Computed values

formula	symmetry	case	method	result
rhombohedral ordered Mg0.5Hg0.5S	R3m, rhombohedral	+1.5% biaxial strain in the (0001) plane	LDA	ΔE vs. the undeformed cell 3.203 meV atom⁻¹; average in-plane stress (σ_xx + σ_yy)/2 (tensile > 0) 1.573 GPa
orthorhombic ordered CoNiAs1.5P0.5	Pmm2, orthorhombic	at 20 GPa	PBEsol	V/N 12 Å³/atom